Simulation summary

Sc2S2O6ClF (#6), at the lattice parameters of Sc2Se2O6ClF by HSE06+BSE => ground-state direct-exciton binding energy 1.315 eV, lowest bright exciton energy 3.996 eV, n(589 nm) with excitonic effects 1.919